{"formula": "NH₂/H-terminated AlN(101̄0), with one NH₂ per surface Al and one H per surface N", "case": "reaction N-H* + N-AlEt2* → (N)2AlEt* + C2H6 (later ligand exchange; following N-H* + AlEt3 → N-AlEt2* + C2H6; the grafted Al is bonded to one N and one NH2 of the surface), A = 0.93 nm² per surface cell", "xc": "transition-state theory on ωB97M-V//r2SCAN+rVV10", "remark": "r2SCAN+rVV10 missed its lab check on barriers; a higher saddle may lie on the way; a lower path may exist", "base-10 logarithm of the barrier-crossing rate constant in s⁻¹ at 100 °C": -6.6, "base-10 logarithm of the barrier-crossing rate constant in s⁻¹ at 200 °C": -2.5, "base-10 logarithm of the barrier-crossing rate constant in s⁻¹ at 300 °C": 0.2, "base-10 logarithm of the barrier-crossing rate constant in s⁻¹ at 400 °C": 2.0}
{"formula": "O vacancy with added N near the amorphous Al₂O₃/amorphous InGa₃Zn₂O₈ interface", "case": "1.1 Å from interface 1 on the amorphous InGa₃Zn₂O₈ side", "xc": "HISS", "remark": "one site in one model; a lower structure may be missing; includes a wider rearrangement of the stack; an unsure charge correction; its depth differs with its charge; not checked against measurements", "energy change on passivation, atoms exchanged with N₂ molecules, Fermi level at midgap of amorphous InGa₃Zn₂O₈ (negative if exothermic) [eV]": 1.70, "reaction energy of passivation by NH₃ with release of 3/2 H₂, Fermi level at midgap of amorphous InGa₃Zn₂O₈ (negative = exothermic) [eV]": 2.93}
{"formula": "amorphous In-Ga-Zn-O (In:Ga:Zn = 1:3:6)", "case": "O atom (neighbours Zn at 1.93 Å (which has 4 O), Zn at 2.03 Å (4 O), In at 2.17 Å (5 O), In at 2.29 Å (4 O); 2.9 Å from the defect) at an O vacancy (charge +1; the missing O was bonded to 1 In and 2 Zn; nearest metals In at 2.0 Å, Zn at 2.5 Å, Zn at 2.9 Å, Zn at 2.9 Å and Zn at 3.0 Å)", "xc": "HSE06 on r2SCAN geometries", "remark": "not checked against measurements; a learned potential made the glass; it may ionize in a larger cell; this form is never the stable one in HSE06", "Fermi contact coupling A_iso of ¹⁷O [MHz]": -86.2, "principal ¹⁷O hyperfine coupling constant of smallest magnitude [MHz]": -79.2, "intermediate-magnitude principal component of the oxygen-17 hyperfine interaction [MHz]": -79.5, "largest-magnitude principal value of the ¹⁷O hyperfine tensor [MHz]": -99.7}
{"formula": "reaction Ir(C2H4)(acac)* → Ir(acac)* + C2H4* on Ir(211)", "case": "acac: acetylacetonate", "xc": "rev-vdW-DF2", "remark": "this method missed its lab check; DFT didn't follow the whole path", "forward barrier E_a,fwd, referenced to the adsorbed reactant [eV]": 0.28}
{"formula": "*N₂H₄ → *NH₂NH + *H over Ni(111)", "xc": "harmonic transition-state theory on rev-vdW-DF2", "remark": "this method missed its lab check on barriers", "lg(k_fwd/s⁻¹) at 200 °C": 6.0, "lg(k_fwd/s⁻¹) at 300 °C": 7.3, "lg(k_fwd/s⁻¹) at 400 °C": 8.2, "300 °C reverse rate constant per site at unit coverages, log10(k/s⁻¹)": 2.3, "log10 of the reactive uptake coefficient per gas-surface collision at T = 300 °C": 0.0}
{"formula": "a free-standing (111) film of 5 cation layers cut from polar orthorhombic (Pca21) ZrO2", "case": "polar axis c, with 1 × (Cl⁻ added on the positive face and H⁺ added on the negative face) per 46 Å² cell", "xc": "r2SCAN+rVV10", "remark": "not checked against measurements; sensitive to the arrangement of H; the k-mesh can miss a band edge", "surface ionization energy at the positive end of the polarization [eV]": 7.28, "ionization energy (IE) at the face with negative polarization charge [eV]": 6.00, "χ (P⁺ surface) [eV]": 3.36, "χ (P⁻ surface) [eV]": 2.08, "calculated bandgap energy (counting any surface states) [eV]": 3.92}
{"formula": "polar o-phase Hf₀.₅Zr₀.₅O₂ (Pca2_1) doped with Y on 6.25% of cation sites, with 1.56% of the O sites vacant for charge compensation and a further 1.56% vacant uncompensated", "case": "fully relaxed, single Hf₁₅Zr₁₅Y₂O₆₂ SQS", "xc": "r2SCAN+rVV10", "remark": "not checked against measurements", "mean strain-clamped static permittivity, electronic plus ionic": 23.2, "ε_∞ (mean)": 5.05, "low-frequency dielectric constant along [100], the long axis, at constant strain": 20.1, "static dielectric constant along b at fixed strain": 24.2, "clamped static relative permittivity along the polar axis c": 25.3}
{"formula": "4H-silicon carbide", "sg": "P6₃mc", "case": "phosphorus dopant on a silicon site (P_Si), 4H polytype, quasicubic silicon site, +1 charge state, without phonon-electron scattering, orientational average", "xc": "PBEsol (partly with r2SCAN force constants) + T-matrix and Boltzmann transport", "remark": "the same calculation in r2SCAN missed its lab check on dopants that give free carriers; the defect's scattering is probably a little low", "phonon thermal conductivity at 300 K and a defect density of 1 × 10¹⁷ cm⁻³ [W/(m·K)]": 425, "κ_L at 300 K with 1 × 10¹⁸ defects/cm³ [W/(m·K)]": 425, "phonon thermal conductivity at 300 K and a defect density of 1 × 10¹⁹ cm⁻³ [W/(m·K)]": 424, "300 K lattice thermal conductivity at a defect density of 1E20 cm-3 [W/(m·K)]": 408, "phonon heat conductivity for 1 × 10²¹ defects per cubic centimeter at 300 K [W/(m·K)]": 325}
{"formula": "the gas-phase dissociative ionization e⁻ + IrCp(CO)(N2) → IrCp(CO) + N2⁺ + 2 e⁻", "xc": "PBE0-D3(BJ)//ωB97X-D3(BJ)", "remark": "not checked against measurements; a ground state's spin is unsure", "thermochemical onset at 0 K [eV]": 17.23}
{"formula": "amorphous InGaZnO₄", "case": "Zn atom (with a share of the trapped electrons; neighbours O at 2.10, 2.12, 2.15 and 2.20 Å; nearest metal In at 2.86 Å; 2.15 Å from the defect) at an O vacancy holding one H (charge -1; as H on metal; the missing O was bonded to 1 In, 1 Ga and 1 Zn; nearest metals In at 1.9 Å, Ga at 2.1 Å, Zn at 2.1 Å, Ga at 2.8 Å and Ga at 3.2 Å)", "xc": "r2SCAN", "remark": "not checked against measurements; a learned potential made the glass; it may ionize in a larger cell; metals trap two of the electrons, and in HSE06 such forms are almost never as stable as charge +1; without the cell's charged background, about 0.2 eV higher per unit of positive charge; with the core hole its sign may differ", "initial-state contribution to the Zn 1s binding energy shift from the average over Zn atoms in the defect-free film [eV]": 0.53, "Zn 1s binding energy shift in the initial-state approximation, relative to the same atom without the defect [eV]": 0.50}
{"formula": "wurtzite ZnO", "sg": "P63mc", "case": "Cu on Zn's site next to a vacancy of Zn, charge -2, spin 1/2, about Cs symmetry, nucleus: O with 1 Cu at 1.92 Å and 3 Zn at 1.94 to 1.98 Å, 1.92 Å from the atom with the most spin", "xc": "DD-PBE0 on HSE06 geometries", "isotropic ¹⁷O HFCC [MHz]": -11.7, "A_dip(¹⁷O) (A∥ = A_iso + 2A_dip) [MHz]": -7.43, "¹⁷O NQCC [MHz]": -0.39, "spin density integrated over the atom's Voronoi cell [electrons]": 0.038}
{"formula": "gas-phase dissociative electron attachment e⁻ + AlCl2(OEt) → AlCl2⁻ + OEt", "xc": "ωB97M-V//ωB97X-D3(BJ)", "remark": "not checked against measurements; a structure keeps a stray imaginary mode", "thermochemical onset at 0 K [eV]": 2.41}
{"formula": "solid In(iPr-amd)2Cl", "case": "molecular crystal, space group C2/c, 2 formula units per primitive cell", "xc": "rev-vdW-DF2", "d_avg(In–Cl) [Å]": 2.416, "d_avg(In–N) [Å]": 2.237, "min. intermol. Cl-H dist. [Å]": 2.67, "closest intermolecular H···H contact [Å]": 2.23, "closest intermolecular C···C contact [Å]": 3.40, "min. intermol. In-C dist. [Å]": 4.35}
{"formula": "aqueous silicon nitride etch step in which water breaks the Si-N bond of the model cluster Si(NH₂)₃-NHSiH₃ with the help of ethylene diamine", "case": "extra explicit waters: 3, etchant: 1 M, mechanism: associative", "xc": "B3LYP-D4/C-PCM", "remark": "this method missed its lab check; probably overstates the barrier, as another protonated group would leave first; ωB97M-V's Si-N barriers are far below those from measured etch rates", "free energy rise between the two structures that determine the ωB97M-V barrier (25 °C) [kJ mol⁻¹]": 53.0}
{"formula": "Cu(111)/Si-terminated 3C-SiC(111) coincidence interface containing Ni", "case": "substituting at the most open Cu lattice site, areal density one solute per 0.72 nm², 13:9 cell matching, rotation angle 13.9°, SiC in-plane strains of -1.4% and -1.4%", "xc": "r2SCAN", "remark": "not checked against measurements; an idealized interface, with no sites tried inside the SiC", "ΔE_seg (bulk Cu substitutional reference, negative = exothermic segregation) [eV]": -0.06}
{"formula": "overall reaction NbI₅(g) + (13/2) SiH₂I₂(g) = NbSi₂(s) + (9/2) SiI₄(g) + (13/2) H₂(g)", "xc": "ωB97M(2) with measured sublimation enthalpies and rev-vdW-DF2's formation energy of the solid", "remark": "the same calculation in ωB97M-V missed its lab check", "change in enthalpy on reaction, ΔH, at 298 K [eV]": -2.56}
{"formula": "silanol-terminated SiO₂(101) in the α-cristobalite structure, α_OH = 4.9 OH/nm² (single silanols only)", "case": "reaction O-H* + SiMe3(OMe) → O-SiMe2(OMe)* + CH4 (first ligand exchange), A = 1.63 nm² per surface cell", "xc": "r2SCAN+rVV10", "bond distance of the new Si-O bond in the product state [Å]": 1.62}
{"formula": "gaseous AlMe(OEt)", "case": "name: ethoxo(methyl)aluminium", "xc": "ωB97X-D3(BJ)", "Hirshfeld charge of the aluminum atom [e]": 0.40, "Hirshfeld charge on the CH₃ ligand [e]": -0.15, "q_Hirshfeld(OEt) [e]": -0.25, "net Hirshfeld spin population at the Al site": 0.78, "methyl Hirshfeld spin population": 0.14, "spin population on the ethoxido ligand from Hirshfeld analysis": 0.08}
{"formula": "MoO₂Br₂* → MoOBr₂* + O* on Mo(110) precovered with 7.1 NH/nm²", "case": "in-plane cell area 1.12 nm²", "xc": "harmonic transition-state theory on r2SCAN+rVV10//rev-vdW-DF2", "remark": "the same calculation in rev-vdW-DF2 missed its lab check on clean surfaces' barriers; the layer has a lower arrangement that the search missed; the layer rearranges into a higher form than its reference, and a lower one may exist; the search may have missed a lower arrangement of the layer; may be too fast, as any rise to the separated fragments isn't counted", "log10 γ (reaction probability per gas-phase collision with the surface, no blocking by the layer, 300 °C)": 0.0}
{"formula": "interstitial oxygen near the interface between Si₄O₅N₂ and Si(001)", "case": "8.1 Å into the Si from interface 1, bonded to 2 Si at charge 0", "xc": "HSE06", "remark": "one site in one model", "M_tot (spin) for charge state 0 [Bohr magnetons]": 0.00, "shortest bond length of the O atom, to Si, charge state 0 [Å]": 1.617, "partial charge of the oxygen atom from intrinsic atomic orbitals, charge state 0 [e]": -0.92}
{"formula": "SiCl₂ adsorbate on Ru(0001)", "xc": "detailed balance with unit sticking on RPBE//rev-vdW-DF2", "remark": "the same calculation in rev-vdW-DF2 missed its lab check on binding energies", "log10 of the thermal desorption rate constant k_des in s⁻¹ at 200 °C": -8.7, "log10 of the thermal desorption rate constant k_des in s⁻¹ at 300 °C": -4.3, "log10 of the thermal desorption rate constant k_des in s⁻¹ at 400 °C": -1.3}
{"formula": "amorphous In-Ga-Zn-O (In:Ga:Zn = 1:2:1)", "case": "O atom (neighbours Ga at 1.95 Å (which has 5 O), Ga at 2.09 Å (5 O), In at 2.13 Å (4 O), In at 2.32 Å (6 O); 2.85 Å from the defect) at interstitial H (charge -1; as H on metal; nearest metals In at 1.8 Å, In at 2.6 Å, In at 3.2 Å, In at 3.4 Å and Ga at 3.4 Å)", "xc": "r2SCAN ΔSCF", "remark": "not checked against measurements; a learned potential made the glass; usually not the lowest form at this charge; without the cell's charged background, about 0.2 eV higher per unit of positive charge", "O 1s binding energy relative to the average for oxygen in the defect-free film [eV]": -0.16}
{"formula": "C_i at the Σ3 (112)[11̄0] STGB in CsCl-type RuAl", "case": "solute coverage 4.59 atoms/nm²", "xc": "r2SCAN", "smallest distance between an carbon atom and any ruthenium atom [Å]": 1.94, "smallest distance between an carbon atom and any aluminum atom [Å]": 2.03, "QTAIM (Bader) atomic charge of the C solute [e]": -1.59, "expansion normal to the boundary relative to the clean boundary [Å]": 0.30}
{"formula": "CsCl-type NiAl Σ3 (111)[11̄0] symmetric tilt boundary with Mn replacing Al", "case": "solute coverage 7.04 atoms/nm²", "xc": "r2SCAN + Landauer transport", "remark": "this method missed its lab check on pure metals' clean boundaries; what a magnetic solute adds depends strongly on the functional; may not be converged", "solute-induced increase in specific grain boundary resistance [fΩ m²]": 0.638, "specific resistance [fΩ m²]": 1.34, "mean electron reflectivity [%]": 59.1, "area-normalised Landauer conductance, G/A [×10¹⁵ S/m²]": 0.4419}